Calculated properties

With RPBE, we obtain for a substitutional B impurity at the Si site in WSi₂ (tungsten disilicide) (I4/mmm, No. 139) (remark: not checked against measurements) a ΔE_f relative to the most stable B site (W-rich limit set by E_f = 0 for a native defect) of 0.00 eV, a ΔE_f relative to the most stable B site (Si-rich limit set by E_f = 0 for a native defect) of 0.01 eV and an E_f − E_f,min for B sites at mid-range chemical potentials of 0.00 eV. Calculations on B substituting for Nb in an off-center position in NbSi₂ (niobium disilicide) (P6₂22, No. 180) with r2SCAN (remark: not checked against measurements) yield a ΔE_f relative to the most stable B site (Nb-rich limit set by E_f = 0 for a native defect) of 5.76 eV, a ΔE_f relative to the most stable B site (Si-rich limit set by E_f = 0 for a native defect) of 0.77 eV and an E_f − E_f,min for B sites at mid-range chemical potentials of 3.04 eV.